formula	case	method	remark	core-level Si 2p3/2 binding-energy shift (relative to Si bonded to 2 H and 2 I in gaseous SiH2I2) [eV]	initial-state part of the Si 2p3/2 shift (relative to Si bonded to 2 H and 2 I in gaseous SiH2I2) [eV]	final-state (screening) part of the Si 2p3/2 shift (relative to Si bonded to 2 H and 2 I in gaseous SiH2I2) [eV]
SiO2(101) (α-cristobalite, single SiOH: 4.9 nm⁻²)	Si atom (in H2ISi; bonded to 2 H and I, and to O of the surface) of the adsorbed product of the step O-H* + SiH2I2 → O-SiH2I* + HI, surface coverage 0.61 nm⁻²	r2SCAN ΔSCF on r2SCAN+rVV10 geometries	not checked against measurements; the product may have lower forms	-0.19	-0.04	-0.15